Simulation summary

tungsten triselenide (Pm-3m) by GFN1-xTB (tight binding) => V/N 29.5 A^3/atom
KEuCr4As4 (P4/mmm) by PBE+U => magnetic moment 0.28 μ_B/atom
Nb2Mo2SSe7 (P3m1) by GFN1-xTB (tight binding) => density of states within about 0.4 eV of the Fermi energy 0.519 states/eV per atom
stannous chloride (P-3m1) by rVV10 => modulus of rigidity (Hill average) 8.24 GPa, Young's modulus E in the Hill approximation 21.71 GPa, VRH Poisson's ratio 0.318
Ca3GeAs (Pm-3m) by DFT (PBE) => K_0 32 GPa
Cd2SSe (P-4m2), -1.2% (001) biaxial strain by DFT (PBE) => V/N 27.5 A^3/atom
GaAlN2 (P3m1), -2.25% uniaxial strain parallel to [0001] by DFT (PBE) => elastic strain energy 5.948 meV per atom, uniaxial normal stress (compression negative) -7.382 GPa
CdHgTe2 (P3m1) by mBJ => conduction-band effective mass 0.07 m0
Co2Cu (I4/mcm) by WC => magnetic moment 1.10 μ_B/atom
MgZnNF (P-6m2), (0001) plane strained biaxially by -3%, remaining dimensions unchanged by hybrid DFT (HSE06) => theoretical E_gap 1.04 eV
RbCaInP2 (P-4m2) by DFT (PBEsol) => E_form -0.53 eV per atom
HfSnO4 (Cmmm) by DFT (PBE) => V/N 12.7 A^3/atom
Ta5TiC6 (C2/m), +1.2% (001) biaxial strain by SevenNet-0 (machine-learned potential) => elastic strain energy 4.309 meV per atom, ⟨σ_∥⟩ (tension positive) 5.171 GPa
Ga2AlP3 (I-4m2) by PET-MAD-S 1.6+D3(BJ) (machine-learned potential) => elastic stiffness constant C44 64.39 GPa
Ta2CSi (Pmmn), at 3 gigapascals by DFT (PBEsol) => V/N 13.7 A^3/atom
CuFeOTe (P4/nmm), +2.4% biaxial strain in the (001) plane by rev-vdW-DF2 => density of states within about 0.2 eV of the Fermi energy 0.947 states/eV per atom, spin polarisation in the vicinity of the Fermi level -53.37 %, largest atomic spin magnetic moment 3.278 μB, elastic strain energy 11.40 meV per atom, ⟨σ_∥⟩ (tension positive) 4.115 GPa